At the r²SCAN with half a core hole level, an O atom (neighbours Ga at 1.88 Å (which has 4 O), Zn at 1.94 Å (4 O), In at 2.13 Å (5 O), In at 2.39 Å (6 O)) in amorphous In-Ga-Zn-O (In:Ga:Zn = 3:1:2) (quenched, defect-free, sample ID 5, 1 eV broadening applied, energy calibrant: measured ZnO peak) (remark: not checked against measurements; a learned potential made the glass) shows a peak cross-section of the O K-edge absorption (1st of 2 peaks) of 1.17 Mb and a peak cross-section of the O K-edge absorption (2nd of 2 peaks) of 1.04 Mb.
According to r²SCAN with half a core hole, an O atom (neighbours Ga at 1.84 Å (which has 4 O), Ga at 1.89 Å (4 O), Ga at 1.92 Å (4 O)) in low-density non-crystalline InGaZnO4 (mass density 4.75 g/cm³) (quenched, defect-free, sample ID 7, 1 eV broadening applied, energy calibrant: measured ZnO peak) (remark: not checked against measurements; a learned potential made the glass) has a peak cross-section of the O K-edge absorption (the only peak) of 1.46 Mb.
At the r²SCAN with a full core hole level, the mean spectrum of 8 random O atoms in amorphous In-Ga-Zn-O (In:Ga:Zn = 2:3:1) (quenched, defect-free, sample ID 5, 1 eV broadening applied, energy calibrant: measured ZnO peak) (remark: not checked against measurements; a learned potential made the glass) shows a peak cross-section of the O K-edge absorption (1st of 2 peaks) of 0.96 Mb and a peak cross-section of the O K-edge absorption (2nd of 2 peaks) of 0.80 Mb.
According to r²SCAN with a full core hole, an O atom (neighbours Ga at 1.84 Å (which has 4 O), Zn at 1.88 Å (4 O), Zn at 1.91 Å (4 O)) in amorphous gallium zinc oxide with an atomic Ga:Zn ratio of 1:5 (quenched, defect-free, sample ID 4, 1 eV broadening applied, energy calibrant: measured ZnO peak) (remark: not checked against measurements; a learned potential made the glass) has a peak cross-section of the O K-edge absorption (1st of 2 peaks) of 0.82 Mb and a peak cross-section of the O K-edge absorption (2nd of 2 peaks) of 1.16 Mb.
At the LAK with a full core hole on r²SCAN geometries level, an O atom (of a hydroxyl; neighbours Zn at 2.02 Å (which has 4 O), In at 2.12 Å (5 O); H at 0.978 Å; 0.98 Å from the defect) at interstitial H (charge +1; as a hydroxyl; nearest metals Zn at 2.4 Å, In at 2.4 Å, Zn at 2.6 Å, Ga at 2.7 Å and Zn at 2.9 Å) in amorphous In-Ga-Zn-O (In:Ga:Zn = 2:2:1) (1 eV broadening, energies calibrated against the measured ZnO peak) (remark: not checked against measurements; a learned potential made the glass) shows a peak cross-section of the O K-edge absorption (1st of 2 peaks) of 1.24 Mb and a peak cross-section of the O K-edge absorption (2nd of 2 peaks) of 0.45 Mb.
According to r²SCAN with a full core hole, an O atom (neighbours Ga at 1.81 Å (which has 4 O), Ga at 1.83 Å (4 O), Zn at 2.04 Å (4 O); 2.28 Å from the defect) at an O vacancy (charge +2; the missing O was bonded to 1 Ga and 3 Zn; nearest metals Zn at 2.0 Å, Zn at 2.3 Å, Zn at 2.5 Å, Ga at 3.2 Å and Ga at 3.2 Å) in amorphous Ga-Zn oxide (Ga:Zn = 1:1) (1 eV broadening, energy scale calibrated to ZnO's measured peak) (remark: not checked against measurements; a learned potential made the glass; includes a lasting rearrangement of the glass) has a peak cross-section of the O K-edge absorption (1st of 5 peaks) of 0.94 Mb, a peak cross-section of the O K-edge absorption (2nd of 5 peaks) of 0.91 Mb, a peak cross-section of the O K-edge absorption (3rd of 5 peaks) of 0.72 Mb, a peak cross-section of the O K-edge absorption (4th of 5 peaks) of 0.74 Mb and a peak cross-section of the O K-edge absorption (5th of 5 peaks) of 0.41 Mb.
At the r²SCAN with a full core hole level, an O atom (neighbours Zn at 1.95 Å (which has 4 O), Zn at 2.18 Å (5 O), Zn at 2.21 Å (5 O), In at 2.29 Å (6 O)) in amorphous In-Ga-Zn oxide (In:Ga:Zn = 5:1:6) (defect-free, quenched sample 5, 1 eV broadening, energy scale calibrated to ZnO's measured peak) (remark: not checked against measurements; a learned potential made the glass) shows a peak cross-section of the O K-edge absorption (1st of 3 peaks) of 0.98 Mb, a peak cross-section of the O K-edge absorption (2nd of 3 peaks) of 0.82 Mb and a peak cross-section of the O K-edge absorption (3rd of 3 peaks) of 0.33 Mb.
According to r²SCAN with a full core hole, an O atom (neighbours Ga at 1.86 Å (which has 4 O), Ga at 1.89 Å (4 O), Ga at 1.90 Å (4 O)) in amorphous gallium zinc oxide with an atomic Ga:Zn ratio of 2:1 (quenched, defect-free, sample ID 8, 1 eV broadening applied, energy calibrant: measured ZnO peak) (remark: not checked against measurements; a learned potential made the glass) has a peak cross-section of the O K-edge absorption (1st of 3 peaks) of 1.06 Mb, a peak cross-section of the O K-edge absorption (2nd of 3 peaks) of 1.34 Mb and a peak cross-section of the O K-edge absorption (3rd of 3 peaks) of 0.41 Mb.
According to r²SCAN with a full core hole, an O atom (neighbours Ga at 1.84 Å (which has 4 O), Ga at 1.87 Å (4 O), Ga at 1.93 Å (5 O)) in amorphous gallium zinc oxide with an atomic Ga:Zn ratio of 5:1 (quenched, defect-free, sample ID 2, 1 eV broadening applied, energy calibrant: measured ZnO peak) (remark: not checked against measurements; a learned potential made the glass) has a peak cross-section of the O K-edge absorption (1st of 3 peaks) of 1.07 Mb, a peak cross-section of the O K-edge absorption (2nd of 3 peaks) of 0.85 Mb and a peak cross-section of the O K-edge absorption (3rd of 3 peaks) of 0.44 Mb.
According to r²SCAN with half a core hole, an O atom (neighbours Ga at 1.93 Å (which has 5 O), In at 2.13 Å (5 O), In at 2.14 Å (5 O); 2.8 Å from the defect) at an O vacancy (charge 0; the missing O was bonded to 2 In and 1 Ga; nearest metals Ga at 1.7 Å, In at 1.9 Å, In at 2.4 Å, In at 3.0 Å and Ga at 3.1 Å) in amorphous indium gallium oxide with an atomic In:Ga ratio of 2:1 (1 eV broadening, energies calibrated against the measured ZnO peak) (remark: not checked against measurements; a learned potential made the glass) has a peak cross-section of the O K-edge absorption (1st of 5 peaks) of 0.72 Mb, a peak cross-section of the O K-edge absorption (2nd of 5 peaks) of 0.93 Mb, a peak cross-section of the O K-edge absorption (3rd of 5 peaks) of 0.73 Mb, a peak cross-section of the O K-edge absorption (4th of 5 peaks) of 0.93 Mb and a peak cross-section of the O K-edge absorption (5th of 5 peaks) of 0.53 Mb.
According to LAK with a full core hole on r²SCAN geometries, an O atom (neighbours In at 2.12 Å (which has 5 O), In at 2.15 Å (5 O), In at 2.18 Å (6 O), In at 2.36 Å (6 O)) in amorphous In-Ga-Zn-O (In:Ga:Zn = 3:1:1) (quenched, defect-free, sample ID 5, 1 eV broadening applied, energy calibrant: measured ZnO peak) (remark: not checked against measurements; a learned potential made the glass) has a peak cross-section of the O K-edge absorption (1st of 3 peaks) of 1.13 Mb, a peak cross-section of the O K-edge absorption (2nd of 3 peaks) of 0.69 Mb and a peak cross-section of the O K-edge absorption (3rd of 3 peaks) of 0.37 Mb.
At the LAK with a full core hole on r²SCAN geometries level, an O atom (of a hydroxyl; neighbours Zn at 2.04 Å (which has 4 O), In at 2.21 Å (6 O), In at 2.27 Å (5 O); H at 0.981 Å; 0.98 Å from the defect) at interstitial H (charge +1; as a hydroxyl; nearest metals Zn at 2.4 Å, Zn at 2.5 Å, In at 2.6 Å, In at 2.7 Å and In at 2.9 Å) in amorphous In-Zn oxide (In:Zn = 2:1) (1 eV broadening, energy scale calibrated to ZnO's measured peak) (remark: not checked against measurements; a learned potential made the glass) shows a peak cross-section of the O K-edge absorption (1st of 2 peaks) of 1.35 Mb and a peak cross-section of the O K-edge absorption (2nd of 2 peaks) of 0.31 Mb.